Calculated properties

hybrid DFT (HSE06) gives Cs2BaZnCdS4 (No. 8) an alloy formation enthalpy from the C2/m parent compounds Cs2BaZn2S4 and Cs2BaCd2S4 of 8.670 meV atom⁻¹.

DFT (r2SCAN) predicts that Zr4AsN2S(11-20) (No. 187) (t_film = 8.4 Å) has a work function φ of 3.22 eV.

MACE-MPA-0 (machine-learned potential) predicts that CrRh3(100) (No. 139) (t_film = 5.6 Å) has a surface energy per unit area of 2.25 J m-2.

DFT (r2SCAN) predicts that a neutral Ni monovacancy (V_Ni) (12-fold site) in ZrNi12 (No. 139) (26-atom supercell) has an average outward breathing displacement of the defect's nearest neighbours of -0.020 angstrom and a largest host-atom relaxation distance of 0.100 angstrom.

vdW-DF2 predicts that Co4CuNi3P4 (I-42m) (remark: doubtful: it includes the strain energy of another functional's geometry) has an alloy formation enthalpy from the P4/nmm parent compounds CoNiP and CoCuP of 4.231 meV atom⁻¹.

DFT (r2SCAN) gives Y5SnS4 (No. 87) a calculated band gap of 0.00 eV.

HSE03 predicts that ZrNbFe2As2 (No. 31) has a calculated band gap of 0.00 eV.

DFT (LDA) predicts that Fe at the Mo position (Fe_Mo) in rhombohedral molybdenum diboride (site fraction 1/8) (remark: doubtful: it includes the strain energy of another functional's geometry) has an energy of substitution of 1.30 eV.

DFT-PBEsol gives Mg2La2ZnCdIn2 (P-4m2) an atomic volume of 24.4 Å^3/atom.

optPBE-vdW gives TiNb2As(110) (No. 82) (t_film = 14.4 Å) (remark: doubtful: it includes the strain energy of another functional's geometry) a surface energy per unit area of 1.67 J m-2.

r2SCAN+SOC gives Ba2SrCa(110) (No. 216) (t_film = 9.9 Å) a surface energy per unit area of 0.38 J m-2.

r2SCAN+SOC gives a neutral Pt vacancy (site 1 of 4) in MgPt9Al2 (P4/mmm) (48-atom cell) a DOS near EF (about ±0.4 eV) of 0.640 states/eV per atom.

DFT-PBEsol predicts that SrTi4O8 (R-3m) has a DOS near EF (about ±0.4 eV) of 0.551 states/eV per atom.

DFT-PBEsol predicts that Ba2Zn2SeS3 (No. 6) has a mean separation ⟨d⟩ between selenium and its 2 closest neighbors of 2.483 angstrom and a mean separation ⟨d⟩ between sulfur and its 2 closest neighbors of 2.359 angstrom.

LAK predicts that BaSr2CaZr2Ti2O12 (No. 160) has a mh* (harmonic average over directions) of 1.425 m0.

DFT (r2SCAN) gives Be substituting for Hg in zinc-blende HgSe (F-43m) (1 in 16) an energy of substitution of -0.97 eV.